DFT results

[HSE06] Ag1 Cs2 Nb1 Te4 (C2, no. 5): calculated band gap = 1.68 eV
[MPB, on r2SCAN with the gap of HSE06] Ca1 O6 Sn2 Sr1 (Pmc2₁, no. 26): shortest wavelength at which a waveguide's dispersion is anomalous = 647 nm
[r2SCAN+rVV10] Al1 S2 Se1 Y1 (Pnma, no. 62): bulk modulus = 80 GPa
[the Bethe-Salpeter equation (on r2SCAN's bands)] GaSeCl (P-3m1): binding energy of the lowest singlet exciton by the Bethe-Salpeter equation = 0.163 eV, height of the first bright exciton above the lowest singlet = 0.000 meV, separation of the lowest singlet from the first that isn't dark = 0.000 meV, total oscillator strength of the first bright exciton = 1.09 per nm³, best-polarised oscillator strength of the first bright exciton = 1.6 per nm³
[HSE06] Cr1 Ga1 O3 (R3c, no. 161), temperature: 300 (remark: without scattering by spins): lattice thermal conductivity in its best direction at 300 K by the Boltzmann equation in HSE06 = 20.20 W/(m K), mean lattice thermal conductivity with one isotope of each element at 300 K by the Boltzmann equation in HSE06 = 18.60 W/(m K), lattice thermal conductivity along a at 300 K by the Boltzmann equation in HSE06 = 17.59 W/(m K), lattice thermal conductivity along b at 300 K by the Boltzmann equation in HSE06 = 17.59 W/(m K), lattice thermal conductivity along c at 300 K by the Boltzmann equation in HSE06 = 20.20 W/(m K)
[r²SCAN] Li1 Mg2 N1 Te1 (P4/mmm, no. 123): density = 4.12 g/cm³, energy above competing phases = 131 meV/atom, cohesive energy = 3.31 eV/atom
[r2SCAN+rVV10] Cu1 Se4 Tl1 (P2₁2₁2₁, no. 19): volume = 24.7 Å³ per atom
[Boltzmann equation in r2SCAN+U] NiSiO3 (R-3), temperature: 300 (remark: without scattering by spins): mean lattice thermal conductivity in r2SCAN+U at 300 K = 23.3 W/(m K), lattice thermal conductivity in its worst direction at 300 K by the Boltzmann equation in r2SCAN+U = 21.37 W/(m K), ratio of the best direction's lattice thermal conductivity to the worst's at 300 K by the Boltzmann equation in r2SCAN+U = 1.13
[a device simulation on DFT inputs] In2 K1 Na1 O4 (R-3m, no. 166), wavelength: 248, thickness: 2000, diameter: 50, bias: 3, gap: HSE06, bands: semilocal, hole mobility: 1 (remark: with an input set by hand): mobility of holes in the photodiode = 1.0 cm²/(V s)
[GGA-PBEsol] O3 Si1 Sn5 (P2₁, no. 4): bulk modulus = 32 GPa
[HSE06] Na1 Pr1 Se3 Sn1 (C2, no. 5) (remark: 4f levels left out): calculated least direct gap = 2.21 eV, calculated band gap with spin-orbit coupling = 2.06 eV
[r²SCAN] Ta1 Ti7 (Amm2, no. 38): energy of formation = 0.05 eV per atom